Simulation summary

## CuAgCl₂ (space group P3m1), biaxial ε_∥ = +3.6%, (0001) plane
DFT (PBEsol) results
theoretical smallest direct gap: 0.261 eV

## Ge₂NF (space group Aem2)
GLLB-SC results
theoretical smallest direct gap: 1.594 eV

## Se (space group Pmma), biaxial ε_∥ = +2.4%, (100) plane
DFT-LDA results
density of states within about 0.2 eV of the Fermi level: 0.488 states/eV per atom
energy relative to the unstrained cell: 8.027 meV/atom
mean in-plane stress, positive in tension: 2.385 GPa

## MgCs₃Br₅ (space group I4/mcm)
DFT (PBEsol) results
theoretical band gap: 3.84 eV